Calculated properties

- 4H-SiC (P63mc), Mg on Si's site next to Ti on Si's site, on the quasi-cubic site of Si and the quasi-cubic site of Si, net spin 2 μB at charge 0 and 1 μB at charge -1: HISS (remark: the spin is unsure; this method missed its lab check) E(-/0) - E_VBM 0.86 eV, E_CBM - E(-/0) 2.82 eV
- antiferrodistortive STO, point defect Au_Ti, net magnetization 1 μB (q = -2), 0 μB (q = -3): HISS (remark: one charge is never the lowest (negative U); depends on the cell's size; may include a distortion of the host itself; this method missed its lab check) E(3-/2-) - E_VBM 2.88 eV, E_CBM - E(3-/2-) 1.17 eV
- PZT 50/50 (R3m, #160), point defect Co_Zr: G0W0 from r²SCAN + r²SCAN relaxation energies (remark: less sure for a partly filled d or f shell; the host's gap is unsure; not converged with the cell's size; not checked against measurements) E(-/0) - E_VBM 0.96 eV
- MgAl2O4 spinel (Fd-3m), Ru on Mg's site: r²SCAN with HSE06 band edges (remark: less sure for a partly filled d or f shell; an unsure finite-size correction; the carriers may be the host's own; a charge may not be stable; the host's gap may be too narrow) E(2+/3+) - E_VBM 0.80 eV, E_CBM - E(2+/3+) 6.39 eV
- aluminum nitride, C_N–S_N pair, global-minimum configuration found for each charge state: HSE (remark: the pair may not be bound; not checked against measurements) E(+/2+) - E_VBM 0.43 eV, pressure dependence of the (+2/+1) level above EV, d(ET − EV)/dP 11 meV/GPa, d[EC − ε(+2/+1)]/dP 33 meV/GPa
- silicon carbodiimide nitride (Aea2, #41), point defect Y_C: HSE (remark: the host's gap may be too narrow; not checked against measurements) E(2+/3+) - E_VBM 1.19 eV, E_CBM - E(2+/3+) 4.59 eV, E(+/2+) - E_VBM 1.69 eV, E_CBM - E(+/2+) 4.09 eV, E(0/+) - E_VBM 1.94 eV, E_CBM - E(0/+) 3.84 eV
- ordered Mg0.75Cd0.25Te (P-43m, #215), point defect H_i, alloy with ordered site occupancies: r²SCAN+rVV10 with HSE06 band edges (remark: a lower state may be missing; spin-orbit coupling matters here, and is left out; the host's gap may be too narrow) E(-/+) - E_VBM 1.39 eV, E_CBM - E(-/+) 1.36 eV
- ordered Mg0.125Zn0.875Se (F-43m, #216), point defect Hf_Mg, alloy with ordered site occupancies: r²SCAN with HSE06 band edges + a polaron self-interaction correction (remark: spin-orbit coupling matters here, and is left out; less sure for a partly filled d or f shell; the host's gap may be too narrow) E(+/2+) - E_VBM 1.78 eV, E_CBM - E(+/2+) 0.72 eV
- ordered In0.75Al0.25As (P-43m, #215), point defect K_i, alloy with ordered site occupancies: DD-RSH-CAM + a hydrogenic model with r²SCAN's band mass (remark: a lower state may be missing; spin-orbit coupling matters here, and is left out; this method missed its lab check) E(0/+) - E_VBM 1.15 eV, E_CBM - E(0/+) 0.00 eV
- an extra Mn atom in hydrogenated amorphous silicon carbonitride (SiCN:H) with 39% H, mean over cells' lowest sites: PBEsol on r²SCAN geometries (remark: not checked against measurements; the glass is a bond-switching model; charge or spin leaves the guest in some cells; this method may prefer other sites; inside a band) E(2+/3+) - E_VBM -1.06 eV
- corundum-type gallium(III) oxide, point defect Ar_i: G0W0 from r²SCAN + r²SCAN relaxation energies (remark: the carriers may be the host's own; a lower state may be missing; the guest may have taken a host atom's site; an unsure finite-size correction; the host's gap may be too narrow; the carriers probably lie mostly on the host's atoms; not converged with the cell's size; not checked against measurements) E(3+/4+) - E_VBM 1.37 eV
- ordered In0.5Al0.5P (P-4m2, #115), point defect Te_P: DD-RSH-CAM + a hydrogenic model with r²SCAN's band mass (remark: this method missed its lab check) E(0/+) - E_VBM 2.33 eV, E_CBM - E(0/+) 0.05 eV
- alpha-aluminum oxide, Si_Al–H_i pair, net magnetization 0 μB (q = +2), 1 μB (q = +1): r²SCAN (remark: it has rearranged away from the named sites; one charge is never the lowest (negative U); the pair isn't bound at some charges; this method missed its lab check) E(+/2+) - E_VBM 4.84 eV, E_CBM - E(+/2+) 2.31 eV
- cubic diamond (carbon), Mg_C–H_i pair, global-minimum configuration found for each charge state: r²SCAN E(-/0) - E_VBM 1.66 eV, pressure dependence of the (0/-1) level above EV, d(ET − EV)/dP 2 meV/GPa, d[EC − ε(0/-1)]/dP 3 meV/GPa
- low quartz (silica), P_Si–P_Si pair, net magnetization 1 μB (q = +1), 0 μB (q = 0): HISS (remark: one charge is never the lowest (negative U); this method missed its lab check) E(0/+) - E_VBM 4.41 eV, E_CBM - E(0/+) 4.57 eV
- luzonite-type Ga0.75Al0.25As, point defect Li_Ga, alloy with ordered site occupancies: r²SCAN with HSE06 band edges E(2-/-) - E_VBM 0.36 eV, E_CBM - E(2-/-) 1.32 eV
- La_i in amorphous MgSiO3, energetically preferred site of each cell, arithmetic mean over cells: r²SCAN+rVV10 on r²SCAN geometries (remark: not checked against measurements; a learned potential made the glass; a charge between them is left out, as it didn't stay on the guest) E(+/3+) - E_VBM 3.40 eV
- diamond-cubic Ge (Fd-3m), S on Ge's site next to a vacancy of Ge, in its lowest form at each charge: HSE (remark: the spin is unsure) E(0/+) - E_VBM 0.03 eV, pressure dependence of the (+1/0) level above EV, d(ET − EV)/dP -4 meV/GPa, d[EC − ε(+1/0)]/dP 54 meV/GPa
- rhombohedral LAO, point defect Rh_Al: DD-RSH-CAM (remark: less sure for a partly filled d or f shell; r2SCAN misplaces the host's 4f levels; a charge may not be stable; the host's gap may be too wide) E(2-/-) - E_VBM 6.16 eV, E_CBM - E(2-/-) 0.25 eV
- gallium nitride, Li_Ga–Zn_Ga pair, net magnetization 2 μB (q = -1), 1 μB (q = -2): HSE (remark: the pair isn't bound at some charges) E(2-/-) - E_VBM 1.03 eV, E_CBM - E(2-/-) 2.19 eV
- amorphous SiOₓ (x = 1.5) containing one interstitial Ge atom, energetically preferred site of each cell, arithmetic mean over cells: DD-PBE0 on r²SCAN geometries (remark: not checked against measurements; the glass is a bond-switching model; charge or spin leaves the guest in some cells) E(+/2+) - E_VBM 1.05 eV, E(0/+) - E_VBM 1.78 eV
- ordered Hf0.5Zr0.5O2 (P21, #4), point defect Pb_Zr, alloy with ordered site occupancies: r²SCAN with HSE06 band edges (remark: spin-orbit coupling matters here, and is left out; the host's gap may be too narrow) E(2-/0) - E_VBM 2.96 eV, E_CBM - E(2-/0) 2.75 eV
- diamond cubic Si (Fd-3m), S on Si's site next to S on Si's site, in its lowest form at each charge: HSE E(+/2+) - E_VBM 0.78 eV, pressure dependence of the (+2/+1) level above EV, d(ET − EV)/dP -9 meV/GPa, d[EC − ε(+2/+1)]/dP -8 meV/GPa
- ordered Ga0.125Al0.875N (Cm, #8), point defect Ag_Al, ordered alloy, Wyckoff position 2a, coordinated by 4 N at an average distance of 1.90 Å: r²SCAN with HSE06 band edges (remark: less sure for a partly filled d or f shell; the host's gap may be too narrow) E(0/+) - E_VBM 1.11 eV, E_CBM - E(0/+) 4.12 eV, E(-/0) - E_VBM 1.91 eV, E_CBM - E(-/0) 3.32 eV, E(2-/-) - E_VBM 2.68 eV, E_CBM - E(2-/-) 2.55 eV